Calculated properties

Crystal	System	Theory	Remark	Free-surface segregation energy, ΔE_seg^FS, relative to substitutional solute in bulk Mo, for the lowest-energy site on either fracture surface (negative = segregation favored) [eV]
Ta at the Σ9 (221)[1-10] symmetric tilt grain boundary in bcc Mo	one solute atom per 0.89 nm²	r2SCAN meta-GGA	not checked against measurements	-0.06